{"compound": "Ta₃S₄", "space_group": "P6₃/m", "method": "GAM", "electronic DOS in a window of about ±0.4 eV centered on the Fermi energy [states/eV per atom]": 0.356}
{"compound": "(112̄0)-oriented GaNiLa surface", "space_group": "P6₃/mmc", "system": "8.5 Å thin film", "method": "MS0", "calculated band gap Eg [eV]": 0.00}
{"compound": "NiYbSb", "space_group": "F4̄3m", "system": "Cu dopant on a Ni site, 1-in-8 replacement", "method": "PET-OMat-S (machine-learned potential)", "ΔE_sub [eV]": 0.86}
{"compound": "TlCaI₃", "system": "Pb dopant on a Tl site in a sheet, 1-in-6 replacement", "method": "DFT-HSE06", "calculated max. energy gap near EF [eV]": 2.160, "calculated energy gap between occupied and unoccupied states [eV]": 1.647, "cell spin magnetic moment [Bohr magnetons]": 1, "maximum local spin moment [Bohr magnetons]": 0.458}